With r2SCAN+rVV10, we obtain for a Si atom (in C8H20N2Si; bonded to 2 N, and to O and 2 Ru of the surface) of reacted SiH2(NEt2)2 (split into C8H20N2Si (on O and Ru) and 2 × H (on Ru)) on (2×2)-O/Ru(0001) (0.25 ML, hcp hollow) (coverage 0.57 per nm²) (remark: other products may be lower) a shortest Si–N bond of 1.72 Å, a largest bond length d(Si–N) of 1.81 Å, a Si–O(surf) bond length of 1.70 Å, a distance from Si to the nearest surface Ru atom of 2.57 Å, a maximum Si–Ru bond distance to the substrate of 2.70 Å and a height z (z = 0 at the top heavy atom of the adsorbate-free surface) of 0.9 Å.